Calculated properties

Q: What does DFT-HSE06 give for Mo5Ge3 (I4/mcm) (-1.5% uniaxial strain along [110])?
A: The N(E) within ~0.4 eV of EF is 0.499 states/eV per atom.